First-principles data

Task: estimate the r²SCAN+U result for YMnCrO5 (yttrium manganese chromium oxide) in P21/c.
Answer: mean Y Bader volume 12.0 Å3, mean Mn Bader volume 8.7 Å3, mean Cr Bader volume 6.8 Å3 and mean O Bader volume 12.1 Å3

Q: What does DFT-r2SCAN give for ordered Ba2.5Ca0.5Mg2 in P4/mmm?
A: The mean Ba Bader volume is 38.3 Å3, the mean Ca Bader volume is 60.6 Å3 and the mean Mg Bader volume is 48.4 Å3.

Task: estimate the DFT-r2SCAN result for intermetallic Nb2Mo3 in P4/mmm.
Answer: mean Nb Bader volume 14.9 Å3 and mean Mo Bader volume 17.5 Å3

Q: What does r²SCAN+U give for SrV4O10 (strontium vanadium oxide) in Cm?
A: The mean Sr Bader volume is 17.5 Å3, the mean V Bader volume is 6.9 Å3 and the mean O Bader volume is 14.3 Å3.